Computed values

Formula, Symmetry, Theory, Result
AgDyRaTe3, Cmcm, r2SCAN+rVV10, effective mass of holes in the a direction 0.25 m0; m_h* (∥ c) 0.64 m0; hole effective mass along the b axis 0.83 m0
IrNi4Fe, Cmmm, DFT-r2SCAN, ε_1 at 633 nm -11; imaginary dielectric function ε_2(633 nm) 29
K2PdN4O12, P21/c, r2SCAN shifted to the HSE06 gap, RI (long-wavelength limit) 1.64; optical permittivity ε_opt 2.70; refractive index at a wavelength of 589 nm 1.67; birefringence in the long-wavelength limit 0.173; birefringence (λ = 589 nm) 0.194; reciprocal dispersive power 29
ScZrAu6, Pmm2, DFT-r2SCAN, C44 57.2 GPa; C55 36.9 GPa; C66 35.3 GPa
IrMnO4, I41md, r2SCAN+U, rigidity modulus 92.8 GPa; Young's modulus (Y) 238 GPa; Poisson ratio 0.28; D_calc 8.49 g/cm^3; bulk modulus under hydrostatic loading 183 GPa; universal anisotropy index A^U 3.0
W2AcNaO8, I-4, DFT-r2SCAN, calculated direct band gap with SOC 4.84 eV
CrCsP2Se2S5, C2, r2SCAN+rVV10, P–S nearest-neighbor distance 2.02 Å; P–Se nearest-neighbor distance 2.18 Å; Cr–S nearest-neighbor distance 2.42 Å; Cs–S nearest-neighbor distance 3.54 Å
Al2AuSr, Cmcm, DFT-r2SCAN, Sr-4d N(E_F) per eV per Sr atom 0.44; Au-5d N(E_F) per eV per Au atom 0.068; Al-3p N(E_F) per eV per Al atom 0.35
PtHgMgO4, Imma, r2SCAN + spin-orbit coupling, valence-band spin splitting Δ_v 0.00 meV; spin-splitting coefficient α_VB 0.00 eV Å; SOC-induced conduction-band spin splitting 0.00 meV; spin-splitting strength α in the conduction band 0.00 eV Å
Zn2Pt3Nb, P4/mmm, DFT-r2SCAN, bare conduction-electron plasma energy E_p 5.82 eV; lowest plasmon frequency 19.20 eV; plasmonic quality factor −ε_1/ε_2 at 633 nm 0.25; absorptance averaged over the solar spectrum in the opaque limit 37 %; visible transmittance T_vis at a film thickness of 10 nm 21 %; bandwidth of hyperbolic dispersion 0.00 eV
CrTi3V2P6O24, R3, r2SCAN+U, spin splitting between the valence band edges 0.25 eV; energy of the other spin channel's band edge above the conduction band minimum 0.09 eV
CrRuO4, Cmmm, DFT-HSE06, calculated energy gap for one spin direction 2.71 eV